Computed values

CsReCl6, (11-20)-oriented film, thickness ≈ 14 Å, indices referred to the ordered cell
functional: r²SCAN
electronic density of states near the Fermi level (within about 0.2 eV): 0.482 states/eV per atom
spin polarisation of the electronic states near the Fermi level: 100 %
max. atomic spin moment ms: 1.424 μB

Sc3PTe (space group No. 2), neutral missing Sc atom (VSc) (site 1 of 3), supercell size: 30 atoms, reference: pure elements
functional: MACE-MPA-0 (machine-learned potential)
defect formation energy: 1.42 eV

MgCd2Zn2Se5 (space group No. 160), neutral missing Cd atom (VCd) (site 1 of 2), supercell size: 40 atoms, reference: pure elements
functional: r2SCAN+D3(BJ)
defect formation energy: 3.57 eV

Pt7Ni2, (11-20) film, about 7 Å thick ({211} on the underlying cubic axes), with Pd for the outermost Pt
functional: HSEsol
remark: doubtful
workfunction: 4.94 eV

ScInN2 (space group No. 15), C replacing N (CN) (next to 3 In and 3 Sc), site fraction 1/16
functional: HSE
remark: doubtful
total spin magnetic moment of the cell: 1 μB

HfPd2Ag (space group P4/mmm), neutral Ag-on-Hf antisite, 32-atom cell
functional: r²SCAN
electronic density of states near the Fermi level (within about 0.4 eV): 0.316 states/eV per atom

Sc4InS2 (space group Cmcm), neutral In vacancy, 28-atom cell
functional: AM05
electronic density of states near the Fermi level (within about 0.4 eV): 0.719 states/eV per atom

Cs2ThH2S4 (space group No. 2), (110)-oriented surface, 13.1 Å slab
functional: optPBE-vdW
valence band maximum below the vacuum level: 4.92 eV

HgTeSe2 (space group C2/m), sheet, 2 layers
functional: MVS
valence band maximum below the vacuum level: 5.29 eV

Sc3RhAu2 (space group No. 123), (101)-oriented surface, 9.4 Å slab
functional: GGA-PBEsol
workfunction: 3.56 eV

Ta6Nb5 (space group C2/m), neutral Ta vacancy (site 3 of 3), 33-atom cell
functional: HSE
electronic density of states near the Fermi level (within about 0.4 eV): 1.077 states/eV per atom

Pb2CdSeTe2 (space group No. 12), (110)-oriented surface, 12.5 Å slab
functional: HSE
valence band maximum below the vacuum level: 5.10 eV

CsIBr2 (space group R-3m)
functional: vdW-DF3-opt1
remark: without LO-TO splitting
maximum zone-center phonon frequency (no LO-TO splitting): 167 cm⁻¹

TaNb2Mo3 (space group No. 123)
functional: SevenNet-0 (machine-learned potential)
atomic volume: 17.0 Å³ per atom

β-ZrSi (space group Cmcm), (100) surface, 9.3 Å film
functional: HSE
remark: doubtful: it includes the strain energy of another functional's geometry
surface energy γ: 2.54 J/m2

In3Al3PAs5 (space group No. 146), neutral missing In atom (VIn), supercell size: 24 atoms, reference: pure elements
functional: r²SCAN
defect formation energy: 3.92 eV

B2 CoGa (space group No. 221)
functional: PBEsol+DMFT
highest long-lived on-site d-electron moment in the paramagnetic (PM) phase: 0.216 μB
largest instantaneous d-electron local moment: 1.371 μB

Ge5Sb3 (space group No. 221)
functional: HSE
computed band-gap energy: 0.00 eV

Ir2RhAl8, (001) film, about 11 Å thick (on the ordered crystal's own axes), with Ti for the outermost Al
functional: PBEsol+DMFT
highest long-lived on-site d-electron moment in the paramagnetic (PM) phase: 0.614 μB
largest instantaneous d-electron local moment: 1.735 μB
mass enhancement factor: 1.361

TaNb5As3P3 (space group Imm2), neutral Ta vacancy, 48-atom cell, from the pure elements
functional: r2SCAN+SOC
remark: doubtful: it includes the strain energy of another functional's geometry
defect formation energy: 3.73 eV

K3CuC4N4 (space group No. 161), Si replacing C (SiC) (2-fold site), site fraction 1/8
functional: r²SCAN
lattice parameter a: 9.788 Å
c-axis lattice parameter: 17.06 Å
average distance from the impurity site to its closest neighbour: 1.577 Å
ΔV_atom/V_atom: 3.088 %

Ba4CaZn, (101)-oriented film, thickness ≈ 8 Å, indices referred to the ordered cell, Sr substituted for the outermost Ba
functional: GGA-PBEsol
workfunction: 2.49 eV

Ba2Pd3AuSn4 (space group No. 115), neutral Au-on-Pd antisite defect (AuPd) (4-fold site), supercell size: 30 atoms, reference: pure elements
functional: GGA-PBEsol
defect formation energy: 0.17 eV

Ga3Al4P6As (space group R3m), neutral Al vacancy (site 4 of 4), 42-atom cell
functional: r²SCAN
average nearest-neighbor outward relaxation at the defect site: 0.003 Å
maximum displacement of a host atom from its unrelaxed position: 0.044 Å